Calculated properties

When Rb2PbSnO3 in R3m is calculated with r2SCAN with spin-orbit coupling, the fraction of the valence-band-edge spin texture along a single axis (r2SCAN) is 50 % and the r2SCAN VBM valley splitting is 0.000 meV.